{"compound": "In2MgSe4", "space_group": "I-42m, no. 121", "method": "r2SCAN+rVV10", "formation enthalpy [eV per atom]": -0.9}
{"compound": "zinc-blende ZnSe", "space_group": "F-43m", "experiment": "band gap = 2.8 eV (bulk)", "method": "HSE06", "theoretical energy gap [eV]": 2.3}